We ran SOGGA on GaIn₆As₃Sb₄ in Cm (remark: without LO-TO splitting) and found that its maximum zone-center phonon frequency (no LO-TO splitting) is 232 cm^-1.
When CaPdGa2Pb in I4mm is calculated with optB88-vdW (remark: without LO-TO splitting), the maximum zone-center phonon frequency (no LO-TO splitting) is 177 cm^-1.
We ran PBEsol on barium zincate in Cmcm (under 15 GPa) (remark: without LO-TO splitting) and found that its maximum zone-center phonon frequency (no LO-TO splitting) is 725 cm^-1.
We ran r2SCAN on Si₃C₂ in Cm ((001) in-plane biaxial strain of +1.6%) (remark: without LO-TO splitting) and found that its maximum zone-center phonon frequency (no LO-TO splitting) is 922 cm^-1.